First-principles data

- Ti3FePd12 (space group No. 187), neutral B interstitial defect (B(i)), 48-atom supercell: r²SCAN maximum host-atom displacement 0.101 Å
- BaIr2Ga9 (space group P6/mmm), neutral Ir vacancy, 24-atom cell: r²SCAN maximum host-atom displacement 0.221 Å
- Y8Ru (space group No. 189), neutral He interstitial defect (He(i)), 27-atom supercell: r²SCAN maximum host-atom displacement 0.554 Å
- tantalum disilicide (space group No. 153), neutral C interstitial defect (C(i)), 27-atom supercell: r²SCAN maximum host-atom displacement 0.330 Å
- Sc4InGaN2 (space group No. 187), neutral N interstitial (N(i)), 32-atom supercell: r²SCAN maximum host-atom displacement 0.351 Å
- PtPdAgAl (space group P4mm), neutral Pd-on-Al antisite, 32-atom cell: r²SCAN maximum host-atom displacement 0.129 Å
- Ta3As (space group No. 1), neutral C interstitial defect (C(i)), 32-atom supercell: r²SCAN maximum host-atom displacement 0.327 Å
- Sn2Ge3SiN8 (space group No. 160), neutral H interstitial defect (H(i)), 28-atom supercell: r²SCAN maximum host-atom displacement 0.365 Å
- RaFeTeO6 (space group No. 149), neutral F interstitial defect (F(i)), 27-atom supercell: r²SCAN maximum host-atom displacement 0.204 Å
- Ga3AlNAs3 (space group No. 6), neutral Al on the Ga site (Al(Ga)) (site 3 of 3), 32-atom supercell: r²SCAN maximum host-atom displacement 0.042 Å
- VTiTaO6 (space group P42nm), neutral O interstitial, 36-atom cell: r²SCAN maximum host-atom displacement 0.459 Å
- Ti2VC (space group No. 194), neutral C-site vacancy (v(C)), 32-atom supercell: r²SCAN (remark: doubtful: the cells may differ in a second way, such as a distortion that only some of them made, so their differences needn't come from the stated change) maximum host-atom displacement 0.136 Å
- BVO (space group No. 52), neutral O-site vacancy (v(O)) (3-fold site), 48-atom supercell: HSE maximum host-atom displacement 0.482 Å
- SrMgAg5 (space group No. 119), neutral H interstitial defect (H(i)), 28-atom supercell: r²SCAN maximum host-atom displacement 0.047 Å
- iridium (space group No. 12), neutral N interstitial defect (N(i)), 27-atom supercell: r²SCAN maximum host-atom displacement 0.329 Å
- CsSc2F7 (space group Cmmm), neutral F interstitial, 30-atom cell: r²SCAN maximum host-atom displacement 0.918 Å
- CuInGa4Se8 (space group No. 111), neutral Ga interstitial (Ga(i)), 28-atom supercell: r²SCAN maximum host-atom displacement 1.676 Å
- TiMnPd14 (space group No. 123), neutral C interstitial defect (C(i)), 32-atom supercell: r²SCAN maximum host-atom displacement 0.066 Å
- Sr2AgAuO4 (space group No. 12), neutral O interstitial (O(i)), 24-atom supercell: r²SCAN maximum host-atom displacement 1.196 Å
- MgZn7O8 (space group No. 121), neutral Li interstitial defect (Li(i)), 32-atom supercell: r²SCAN maximum host-atom displacement 0.161 Å
- uraninite (urania), neutral Cu interstitial defect (Cu(i)), 24-atom supercell: GGA-PBEsol maximum host-atom displacement 0.090 Å
- Sn4S3Se4Te (space group R3m), neutral Se interstitial, 24-atom cell: r²SCAN maximum host-atom displacement 0.170 Å
- Nb5WC3 (space group No. 156), neutral C interstitial (C(i)), 36-atom supercell: r²SCAN maximum host-atom displacement 0.144 Å
- Ga4Al3As7 (space group P1), neutral As interstitial, 42-atom cell: r²SCAN maximum host-atom displacement 1.191 Å